Computed values

[r2SCAN+rVV10] SnBa4P4 in P4_2/nmc: single-axis rms displacement u_rms (Ba, 298 K) = 0.118 Å, single-axis rms displacement u_rms (Sn, 298 K) = 0.099 Å, single-axis rms displacement u_rms (P, 298 K) = 0.118 Å
[r2SCAN+U+rVV10] Mo2O5 in Pmmn: single-axis rms displacement u_rms (Mo, 298 K) = 0.062 Å, single-axis rms displacement u_rms (O, 298 K) = 0.091 Å
[DFT (r2SCAN)] EuB4O7 in Pmn21: single-axis rms displacement u_rms (Eu, 298 K) = 0.075 Å, single-axis rms displacement u_rms (B, 298 K) = 0.058 Å, single-axis rms displacement u_rms (O, 298 K) = 0.063 Å
[r2SCAN+U] BaNi2V2O8 in R-3: single-axis rms displacement u_rms (Ba, 298 K) = 0.101 Å, single-axis rms displacement u_rms (Ni, 298 K) = 0.074 Å, single-axis rms displacement u_rms (V, 298 K) = 0.069 Å, single-axis rms displacement u_rms (O, 298 K) = 0.091 Å